Crystal, Space group, Case, Method, Remark, Result
Fe1 Ni1 Pt2, P4/mmm, -, PBEsol+DMFT, -, largest lasting magnetic moment of any d shell in the paramagnetic regime 2.764 μ_B; highest instantaneous on-site magnetic moment of the d electrons 2.940 μ_B
B2 Ir1 La1 Ru1, I-4m2, "manganese at the ruthenium position (Mn_Ru), 20% Mn doping", PBEsol+DMFT, -, largest lasting magnetic moment of any d shell in the paramagnetic regime 0.667 μ_B; highest instantaneous on-site magnetic moment of the d electrons 1.971 μ_B
Co1 Ta2, I4/mcm, "lead at the tantalum position (Pb_Ta), 25% Pb doping", PBEsol+DMFT, -, largest lasting magnetic moment of any d shell in the paramagnetic regime 0.134 μ_B; highest instantaneous on-site magnetic moment of the d electrons 1.439 μ_B
Mo1 O4 Zn1, P2/c, "titanium at the zinc position (Ti_Zn), 1 of 4 replaced", PBEsol+DMFT, -, largest lasting magnetic moment of any d shell in the paramagnetic regime 0.820 μ_B; highest instantaneous on-site magnetic moment of the d electrons 1.649 μ_B
Hf2 S4 Ta1 Te2, P3m1, "niobium at the tantalum position (Nb_Ta), 1 of 4 replaced", PBEsol+DMFT, -, largest lasting magnetic moment of any d shell in the paramagnetic regime 0.476 μ_B; highest instantaneous on-site magnetic moment of the d electrons 1.806 μ_B
Ba3HfTi2O9, P-3m1, "V substituting for Ti, 1 in 4", PBEsol+DMFT, -, largest lasting magnetic moment of any d shell in the paramagnetic regime 0.959 μ_B; highest instantaneous on-site magnetic moment of the d electrons 1.542 μ_B
Hf4CrN4, I4/m, -, PBEsol+DMFT, -, largest lasting magnetic moment of any d shell in the paramagnetic regime 0.926 μ_B; highest instantaneous on-site magnetic moment of the d electrons 2.191 μ_B; m*/m_band 1.837
Cl6 K2 Mn1 Na1, I4/m, "cesium at the potassium position (Cs_K), 1 of 6 replaced", PBEsol+DMFT, -, largest lasting magnetic moment of any d shell in the paramagnetic regime 4.056 μ_B; highest instantaneous on-site magnetic moment of the d electrons 4.141 μ_B
Fe1 Mn2 S4, Cm, "neutral iron antisite on the manganese site (Fe_Mn) (4-fold site), 28-atom host supercell", PBEsol+DMFT, -, largest lasting magnetic moment of any d shell in the paramagnetic regime 3.918 μ_B; highest instantaneous on-site magnetic moment of the d electrons 4.040 μ_B
Bi1 Br1 Mn1 S2(100) slab, C2/m, 6.2 Å slab, PBEsol+DMFT, not the ground state, largest lasting magnetic moment of any d shell in the paramagnetic regime 4.825 μ_B; highest instantaneous on-site magnetic moment of the d electrons 4.843 μ_B
rutile IrO2, -, "manganese at the iridium position (Mn_Ir), 1 of 8 replaced", PBEsol+DMFT, -, largest lasting magnetic moment of any d shell in the paramagnetic regime 2.955 μ_B; highest instantaneous on-site magnetic moment of the d electrons 3.154 μ_B
stannite Cu2CdSiTe4, -, "chromium at the copper position (Cr_Cu), 1 of 8 replaced", PBEsol+DMFT, -, largest lasting magnetic moment of any d shell in the paramagnetic regime 4.697 μ_B; highest instantaneous on-site magnetic moment of the d electrons 4.731 μ_B
Ca1 Co3 O12 V4, Im-3, -, PBEsol+DMFT, -, largest lasting magnetic moment of any d shell in the paramagnetic regime 2.786 μ_B; highest instantaneous on-site magnetic moment of the d electrons 2.840 μ_B
CsK2Cr3Te6, C2/m, -, PBEsol+DMFT, -, largest lasting magnetic moment of any d shell in the paramagnetic regime 3.470 μ_B; highest instantaneous on-site magnetic moment of the d electrons 3.656 μ_B
FePt4Ni4, I4/mmm, -, PBEsol+DMFT, -, largest lasting magnetic moment of any d shell in the paramagnetic regime 2.782 μ_B; highest instantaneous on-site magnetic moment of the d electrons 2.957 μ_B
Co1 Rh1, P4mm, -, PBEsol+DMFT, -, largest lasting magnetic moment of any d shell in the paramagnetic regime 0.910 μ_B; highest instantaneous on-site magnetic moment of the d electrons 1.689 μ_B; m*/m_band 2.047
Ta2 Te4 Ti1(110) slab, C2/m, 10.4 Å slab, PBEsol+DMFT, -, largest lasting magnetic moment of any d shell in the paramagnetic regime 1.053 μ_B; highest instantaneous on-site magnetic moment of the d electrons 1.889 μ_B
Cr2 S4 Zr1(001) slab, C2/m, 16.2 Å slab, PBEsol+DMFT, -, largest lasting magnetic moment of any d shell in the paramagnetic regime 3.447 μ_B; highest instantaneous on-site magnetic moment of the d electrons 3.646 μ_B
Co5 Mo1 Ti6(001) slab, Immm, 12.6 Å slab, PBEsol+DMFT, -, largest lasting magnetic moment of any d shell in the paramagnetic regime 0.263 μ_B; highest instantaneous on-site magnetic moment of the d electrons 1.695 μ_B; m*/m_band 1.338
Nb1 S3 Se3 W2, P3m1, -, PBEsol+DMFT, -, largest lasting magnetic moment of any d shell in the paramagnetic regime 0.224 μ_B; highest instantaneous on-site magnetic moment of the d electrons 1.698 μ_B
S8 Sn3 V1, R-3m, "tellurium at the sulfur position (Te_S) (next to 3 Sn), 1 of 16 replaced", PBEsol+DMFT, -, largest lasting magnetic moment of any d shell in the paramagnetic regime 1.312 μ_B; highest instantaneous on-site magnetic moment of the d electrons 2.063 μ_B
Fe1 Si2, -, "(110) surface slab, ≈8 Å thick, Fe → Mn substitution at the outermost Fe sites", PBEsol+DMFT, -, largest lasting magnetic moment of any d shell in the paramagnetic regime 2.312 μ_B; highest instantaneous on-site magnetic moment of the d electrons 2.787 μ_B
Cu1 Ni3 Sb1 Sn2(010) slab, Cm, 4.0 Å slab, PBEsol+DMFT, -, largest lasting magnetic moment of any d shell in the paramagnetic regime 0.165 μ_B; highest instantaneous on-site magnetic moment of the d electrons 0.988 μ_B; m*/m_band 1.432
RuNbO4, P-421m, -, PBEsol+DMFT, -, largest lasting magnetic moment of any d shell in the paramagnetic regime 0.539 μ_B; highest instantaneous on-site magnetic moment of the d electrons 1.459 μ_B; m*/m_band 2.126